First-principles data

## the gas-phase dissociative electron attachment e⁻ + InH2(OMe) → InH2 + OCH3⁻
r²SCAN-D4//ωB97X-D3(BJ) results
remark: not checked against measurements
Eth (thermochemical, 0 K): 1.73 eV

## gas-phase dissociative electron attachment e⁻ + AlMe2Br → AlMe2⁻ + Br
PBE0-D3(BJ)//ωB97X-D3(BJ) results
remark: not checked against measurements
Eth (thermochemical, 0 K): 3.71 eV

## gas-phase dissociative electron attachment e⁻ + CNMe → CN + CH3⁻, parent molecule: methyl isocyanide
ωB97M-V//ωB97X-D3(BJ) results
remark: not checked against measurements; unsure, as CCSD(T) disagrees
Eth (thermochemical, 0 K): 4.51 eV

## the gas-phase dissociative electron attachment e⁻ + acac → CH3CCHC(O)CH3⁻ + O, parent molecule: the neutral radical of the acetylacetonato ligand
r²SCAN-D4//ωB97X-D3(BJ) results
remark: not checked against measurements
Eth (thermochemical, 0 K): 4.21 eV

## dissociation of an isolated GaF(NH2) molecule into Ga(NH2) and F⁻ upon capture of a free electron
CCSD(T)//ωB97X-D3(BJ) results
remark: not checked against measurements
Eth (thermochemical, 0 K): 0.15 eV

## the gas-phase dissociative electron attachment e⁻ + Ge(NH2)4 → Ge(NH2)3⁻ + NH2
PBE0-D3(BJ)//ωB97X-D3(BJ) results
remark: not checked against measurements
Eth (thermochemical, 0 K): 2.23 eV

## gas-phase DEA channel CF3OO + e⁻ → CF3⁻ + O2, parent molecule: trifluoromethylperoxyl radical
PBE0-D3(BJ)//ωB97X-D3(BJ) results
remark: not checked against measurements
Eth (thermochemical, 0 K): 0.01 eV

## IrOBr⁺ formation from gas-phase IrO2Br (e⁻ + IrO2Br → IrOBr⁺ + O + 2e⁻)
ωB97M-V//ωB97X-D3(BJ) results
remark: not checked against measurements
Eth (thermochemical, 0 K): 14.53 eV

## dissociative ionization of gaseous GaOF into GaO + F⁺ + 2 e⁻ by electron impact
B2GP-PLYP-D3(BJ)//ωB97X-D3(BJ) results
remark: not checked against measurements
Eth (thermochemical, 0 K): 22.25 eV

## Mo⁺ + O⁻ ion-pair channel in gas-phase electron–MoO collisions
B2GP-PLYP-D3(BJ)//ωB97X-D3(BJ) results
remark: not checked against measurements
Eth (thermochemical, 0 K): 11.05 eV

## gas-phase dissociative ionization e⁻ + IrCp(CO)(N2) → Ir(CO)(N2)⁺ + Cp + 2 e⁻
ωB97M-V//ωB97X-D3(BJ) results
remark: not checked against measurements; far from the other functionals
Eth (thermochemical, 0 K): 11.51 eV

## gas-phase ion-pair formation e⁻ + SnMe3(OSiMe3) → SnMe3⁺ + OSiMe3⁻ + e⁻
B2GP-PLYP-D3(BJ)//ωB97X-D3(BJ) results
remark: not checked against measurements
Eth (thermochemical, 0 K): 7.78 eV

## dissociative electron ionisation of isolated WH6 to WH5⁺ + H + 2e⁻ (cation rearranged)
r²SCAN-D4//ωB97X-D3(BJ) results
remark: not checked against measurements
Eth (thermochemical, 0 K): 11.29 eV

## gas-phase dissociative electron attachment e⁻ + BH2(NHMe) → BH(NHMe) + H⁻
PBE0-D3(BJ)//ωB97X-D3(BJ) results
remark: not checked against measurements
Eth (thermochemical, 0 K): 3.75 eV

## AsClBr⁺ formation from gas-phase AsCl2Br (e⁻ + AsCl2Br → AsClBr⁺ + Cl + 2e⁻)
ωB97M-V//ωB97X-D3(BJ) results
remark: not checked against measurements
Eth (thermochemical, 0 K): 11.62 eV

## the gas-phase ion-pair formation e⁻ + NEtMe → CH3CH2NCH2⁺ + H⁻ + e⁻, parent molecule: ethylmethylaminyl radical
CCSD(T)//ωB97X-D3(BJ) results
remark: not checked against measurements
Eth (thermochemical, 0 K): 9.64 eV